DFT results

CdPb<sub>3</sub>SSe<sub>3</sub> in Imm2, orthorhombic, Imm2 order with 50% unlike pairs by DFT (r2SCAN) => hole mass (harmonic mean over directions) 0.155 m_e, median energy of the optical transitions 3.153 eV, energy relative to the Amm2 order 8.875 meV/atom
BaCu<sub>2</sub>TiS<sub>4</sub> in I222, orthorhombic, at 4.5 GPa by AM05 => hole mass (harmonic mean over directions) 0.325 m_e
Sr<sub>2</sub>CdH<sub>6</sub> in P-3m1, trigonal by WC => hole mass (harmonic mean over directions) 0.363 m_e
Sr<sub>4</sub>PbSnS<sub>6</sub> in C2/m, monoclinic by DFT (PBEsol) (remark: doubtful) => hole mass (harmonic mean over directions) 0.397 m_e